With r2SCAN, we obtain for Mg5Rh4In [P4/mmm] an electric field gradient V_zz at In of 0.21 ×10²¹ V/m², a (V_xx − V_yy)/V_zz at the In site of 0.00, a magnitude of the In quadrupole coupling constant of 3.97 MHz and a highest ν_NQR(In) of 0.662 MHz. Calculations on YScBiTe [R3m] with r2SCAN+rVV10 yield an electric field gradient V_zz at Bi of 5.85 ×10²¹ V/m², a (V_xx − V_yy)/V_zz at the Bi site of 0.00, a magnitude of the Bi quadrupole coupling constant of 59.7 MHz, a highest ν_NQR(Bi) of 9.95 MHz, an electric field gradient V_zz at Te of 0.32 ×10²¹ V/m² and a (V_xx − V_yy)/V_zz at the Te site of 0.00. With r2SCAN+rVV10, we obtain for La6CP2 [P21/c] an electric field gradient V_zz at C of 0.36 ×10²¹ V/m², a (V_xx − V_yy)/V_zz at the C site of 0.55, an electric field gradient V_zz at P of -1.88 ×10²¹ V/m² and a (V_xx − V_yy)/V_zz at the P site of 0.27. With r2SCAN, we obtain for PdCuGa6 [C2/m] an electric field gradient V_zz at Pd of -2.58 ×10²¹ V/m², a (V_xx − V_yy)/V_zz at the Pd site of 0.33, a magnitude of the Pd quadrupole coupling constant of 41.2 MHz, a highest ν_NQR(Pd) of 12.1 MHz, an electric field gradient V_zz at Cu of -3.00 ×10²¹ V/m² and a (V_xx − V_yy)/V_zz at the Cu site of 0.21. Calculations on Cu2Zn5 [C2/c] with r2SCAN yield an electric field gradient V_zz at Cu of 0.73 ×10²¹ V/m², a (V_xx − V_yy)/V_zz at the Cu site of 0.32, a magnitude of the Cu quadrupole coupling constant of 3.90 MHz and a highest ν_NQR(Cu) of 1.98 MHz. With r2SCAN, we obtain for La2PdZn2 [C2/m] an electric field gradient V_zz at Pd of 11.7 ×10²¹ V/m², a (V_xx − V_yy)/V_zz at the Pd site of 0.02, a magnitude of the Pd quadrupole coupling constant of 187 MHz and a highest ν_NQR(Pd) of 56.1 MHz. With r2SCAN, we obtain for Zr4RhCu3 [R-3m] an electric field gradient V_zz at Rh of 0.60 ×10²¹ V/m² and a (V_xx − V_yy)/V_zz at the Rh site of 0.00. With r2SCAN, we obtain for TbPdIn [P-62m] an electric field gradient V_zz at In of -5.74 ×10²¹ V/m², a (V_xx − V_yy)/V_zz at the In site of 0.36, a magnitude of the In quadrupole coupling constant of 107 MHz and a highest ν_NQR(In) of 17.7 MHz. Calculations on Sc2GaSn [P21/m] with r2SCAN yield an electric field gradient V_zz at Ga of -5.15 ×10²¹ V/m², a (V_xx − V_yy)/V_zz at the Ga site of 0.04, a magnitude of the Ga quadrupole coupling constant of 21.3 MHz, a highest ν_NQR(Ga) of 10.7 MHz, an electric field gradient V_zz at Sn of -8.11 ×10²¹ V/m² and a (V_xx − V_yy)/V_zz at the Sn site of 0.55. Calculations on EuZrS3 [Pnma] with r2SCAN yield an electric field gradient V_zz at Eu of -7.71 ×10²¹ V/m², a (V_xx − V_yy)/V_zz at the Eu site of 0.39, a magnitude of the Eu quadrupole coupling constant of 168 MHz, a highest ν_NQR(Eu) of 49.1 MHz, an electric field gradient V_zz at Zr of 2.58 ×10²¹ V/m² and a (V_xx − V_yy)/V_zz at the Zr site of 0.68. Calculations on C2H12MoN6O4 [P21/m] with r2SCAN+rVV10 yield an electric field gradient V_zz at Mo of -2.45 ×10²¹ V/m², a (V_xx − V_yy)/V_zz at the Mo site of 0.50, a magnitude of the Mo quadrupole coupling constant of 1.30 MHz and a highest ν_NQR(Mo) of 0.375 MHz. With r2SCAN+rVV10, we obtain for C4H7N8NaO3 [P-1] an electric field gradient V_zz at Na of 0.59 ×10²¹ V/m², a (V_xx − V_yy)/V_zz at the Na site of 0.68, a magnitude of the Na quadrupole coupling constant of 1.48 MHz and a highest ν_NQR(Na) of 0.796 MHz. Calculations on Ca2Pd5SnGe2 [P4/mbm] with r2SCAN yield an electric field gradient V_zz at Ge of 1.99 ×10²¹ V/m², a (V_xx − V_yy)/V_zz at the Ge site of 0.07, a magnitude of the Ge quadrupole coupling constant of 9.43 MHz and a highest ν_NQR(Ge) of 1.57 MHz. Calculations on TcHICl6 [P1] with r2SCAN+rVV10 yield an electric field gradient V_zz at Tc of 6.18 ×10²¹ V/m², a (V_xx − V_yy)/V_zz at the Tc site of 0.06, a magnitude of the Tc quadrupole coupling constant of 19.3 MHz, a highest ν_NQR(Tc) of 3.21 MHz, an electric field gradient V_zz at H of 1.04 ×10²¹ V/m² and a (V_xx − V_yy)/V_zz at the H site of 0.16. With r2SCAN+U, we obtain for Ag2Ni(BO3)2 [C2/m] an electric field gradient V_zz at B of 2.64 ×10²¹ V/m², a (V_xx − V_yy)/V_zz at the B site of 0.08, a magnitude of the B quadrupole coupling constant of 2.59 MHz and a highest ν_NQR(B) of 1.30 MHz. Calculations on In6TeO12 [R-3] with r2SCAN yield an electric field gradient V_zz at In of -14.8 ×10²¹ V/m², a (V_xx − V_yy)/V_zz at the In site of 0.34, a magnitude of the In quadrupole coupling constant of 276 MHz, a highest ν_NQR(In) of 45.5 MHz, an electric field gradient V_zz at Te of 1.06 ×10²¹ V/m² and a (V_xx − V_yy)/V_zz at the Te site of 0.00.